{"formula": "CrZr₅", "sg": "Cmmm", "xc": "PBEsol", "remark": "doubtful: it relaxed to a cell whose proportions differ from the given one's by over 8%", "volume [Å³/atom]": 20.3}